Computed values

Crystal & Space group & Case & Method & Remark & Result \\
\hline
W3Mo2S7Se3 & Cm & - & rVV10 & - & reciprocal of the direction-averaged inverse hole effective mass 0.758 mₑ; shear modulus (VRH average) 34.69 GPa; modulus of elasticity (Hill average) 86.12 GPa; Poisson's ratio (Hill) 0.241 \\
Mg2HgZnSeS3 & Cm & - & hybrid DFT (HSE06) & - & reciprocal of the direction-averaged inverse hole effective mass 0.471 mₑ; mixing energy relative to Mg2HgZnSe4 and Mg2HgZnS4 in the I-42m structure 3.941 meV per atom \\
CaZnPH & R-3m & - & DFT (LDA) & - & reciprocal of the direction-averaged inverse hole effective mass 0.258 mₑ \\
Ca6S2OCl6 & P-31m & - & GAM & - & reciprocal of the direction-averaged inverse hole effective mass 1.561 mₑ \\
Cs2NiBr5 & I4mm & - & hybrid DFT (HSE06) & - & reciprocal of the direction-averaged inverse hole effective mass 1.285 mₑ; maximum local spin moment 1.139 μB \\
Zn8Se4TeS3 & R3m & - & AM05 & - & reciprocal of the direction-averaged inverse hole effective mass 0.281 mₑ \\
SrPdF6 & R-3m & - & r2SCAN+rVV10 & doubtful & reciprocal of the direction-averaged inverse hole effective mass 4.397 mₑ \\
MgCdSe2 & I-42d & - & r2SCAN+D3(BJ)+SOC & - & reciprocal of the direction-averaged inverse hole effective mass 0.407 mₑ \\
PoHgSe2 & C2/m & two-dimensional structure, 3-layer-thick film & rVV10 & - & reciprocal of the direction-averaged inverse hole effective mass 0.403 mₑ \\
Sr3CoC3N3 & P63/m & - & DFT (PBEsol) & - & reciprocal of the direction-averaged inverse hole effective mass 2.848 mₑ \\
K2MgSnTe4 & I-42m & - & revTPSS & - & reciprocal of the direction-averaged inverse hole effective mass 0.639 mₑ \\
SrSbO3 & C2/m & - & hybrid DFT (HSE06) & - & reciprocal of the direction-averaged inverse hole effective mass 0.785 mₑ \\
PbCdZn2Se4 & I-4 & - & DFT (r2SCAN) & - & reciprocal of the direction-averaged inverse hole effective mass 0.694 mₑ \\
Na6AsBi & P-6m2 & - & DFT (r2SCAN) & - & reciprocal of the direction-averaged inverse hole effective mass 0.167 mₑ \\
SrSn2Se3 & Pmc21 & - & MS1 & - & reciprocal of the direction-averaged inverse hole effective mass 0.257 mₑ \\
La3LuO6 & Cm & - & r2SCAN+D4 & doubtful & reciprocal of the direction-averaged inverse hole effective mass 2.736 mₑ \\